First-principles data

Q: What does r2SCAN+rVV10 give for HfO₂ in the tetragonal P42/nmc structure with Eu replacing 18.8% of the cations, charge-balanced by vacancies on 4.69% of the O sites (fully relaxed, single Hf₂₆Eu₆O₆₁ SQS) (remark: the tetragonal cell is distorted, and is tetragonal only on average; the atoms moved further after the cell was relaxed, which leaves some stress; nearer to cubic than to tetragonal)?
A: The average Z*_Born(Eu) is 4.06 e, the average Z*_Born(Hf) is 5.19 e and the average Z*_Born(O) is -2.61 e.